Simulation summary

Compound  Space group  System  Method  Remark  Result  experiment
Pt2CuAl  P4/mmm  +3.6% uniaxial strain along [001], other dimensions held  DFT (PBEsol)  -  mean density of states in a window of roughly ±0.2 eV centred on EF 0.222 states/eV per atom; strain energy 14.16 meV atom⁻¹; tension-positive uniaxial stress 9.203 GPa  -
TiTaRu2  P4/mmm  -1% uniaxial strain along [001]  DFT (PBEsol)  -  mean density of states in a window of roughly ±0.2 eV centred on EF 0.778 states/eV per atom; mean Fermi speed 2.997 10⁵ m/s; strain energy 0.423 meV atom⁻¹; tension-positive uniaxial stress -0.767 GPa  -
W2Si3C5  I-4m2  -3% biaxial strain in the (001) plane  r²SCAN+rVV10  doubtful: the average over energy may be far from the value at the Fermi level itself, and can even change the other way  mean density of states in a window of roughly ±0.2 eV centred on EF 0.379 states/eV per atom  -
FeSi2  P4/mmm  -  DFT (r2SCAN)  -  mean density of states in a window of roughly ±0.2 eV centred on EF 0.339 states/eV per atom; mean Fermi speed 2.465 10⁵ m/s  -
MoNbO5  I4mm  -  optB88-vdW  -  mean density of states in a window of roughly ±0.2 eV centred on EF 0.290 states/eV per atom  -
antiperovskite Cr3GaN  Pm-3m  -  DFT (PBE)  -  mean density of states in a window of roughly ±0.2 eV centred on EF 0.972 states/eV per atom  -
L10 CuNi  -  -  WC  doubtful  mean density of states in a window of roughly ±0.2 eV centred on EF 1.123 states/eV per atom  -
NiAl3  R-3m  -0.75% biaxial strain in the (0001) plane  rSCAN  -  mean density of states in a window of roughly ±0.2 eV centred on EF 0.280 states/eV per atom; mean Fermi speed 7.614 10⁵ m/s  -
bcc Ni  -  -  DFT (PBE)  -  mean density of states in a window of roughly ±0.2 eV centred on EF 1.616 states/eV per atom; mean Fermi speed 2.738 10⁵ m/s; degree of spin polarisation around EF -68.59 %; maximum site-projected spin moment 0.616 Bohr magnetons  Ni (fcc, Fm-3m): ordered moment = 0.6 μB (for Ni, 0 K, neutron diffraction)
rock-salt InP  -  -  DFT (PBEsol)  -  mean density of states in a window of roughly ±0.2 eV centred on EF 0.525 states/eV per atom; mean Fermi speed 7.485 10⁵ m/s  -
Si4TaTi2Zr  Pmmm  -  DFT (r2SCAN)  -  mean density of states in a window of roughly ±0.2 eV centred on EF 0.509 states/eV per atom  -
Ge2MnZn2  Imm2  -  RPBE  -  mean density of states in a window of roughly ±0.2 eV centred on EF 0.531 states/eV per atom; degree of spin polarisation around EF -33.75 %; maximum site-projected spin moment 3.885 Bohr magnetons  -
B2 RuAl  Pm-3m  +2% biaxial strain in the (001) plane, other dimensions held  r²SCAN+rVV10  -  mean density of states in a window of roughly ±0.2 eV centred on EF 0.794 states/eV per atom; mean Fermi speed 5.566 10⁵ m/s  -
FNbP  P-6m2  -  r²SCAN+rVV10  -  mean density of states in a window of roughly ±0.2 eV centred on EF 0.410 states/eV per atom  -
ordered PdNiSi0.5Ge1.5  Pm  +3% biaxial strain in the (001) plane  rVV10  -  mean density of states in a window of roughly ±0.2 eV centred on EF 0.280 states/eV per atom  -
CSiTaV  R3m  -  DFT (LDA)  -  mean density of states in a window of roughly ±0.2 eV centred on EF 0.866 states/eV per atom; mean Fermi speed 3.592 10⁵ m/s  -